Simulation summary

rhombohedral NiSc7Cl12 (R-3) | r2SCAN | formation energy: -2.1 eV per atom